First-principles data

Within HSE06 on r²SCAN geometries, an ordered alloy with As on 1 of 32 Si sites in Si (Fd-3m) (neutral Si31As cell of symmetry I-43m, in shear on (111) along [11-2], other stresses relaxed) (remark: on a coarse k-mesh that may miss the band edges) is found to have an E_LUMO − E_HOMO at the r²SCAN σ_max (0 in case of carrier doping by the impurity) of 0.00 eV.